Computed values

compound	space group	theory	electron effective mass [m₀]
CsBe4P3	P4/mmm	GAM	0.20